Simulation summary

- BiCuI₄ in #74: r2SCAN+rVV10 ΔHf -0.3 eV per atom
- LiCaPO₄ in #159: r2SCAN0 ΔHf -3.0 eV per atom
- Ag₃AsS₄ in #31: r2SCAN+rVV10 B0 49 GPa
- KTaS₃ in #4: HSE06 with spin-orbit coupling Eg (HSE06+SOC) 0.86 eV, HSE06 spin splitting at the valence band maximum 0.000 meV, Rashba parameter at the valence band maximum (HSE06) 0.03 eV Å, spin splitting at the bottom of the conduction band with the HSE06 hybrid functional 13 meV, Rashba spin-orbit coupling parameter at the bottom of the conduction band in HSE06 0.22 eV Å, fraction of the CBM spin texture along a single axis (HSE06) 93 %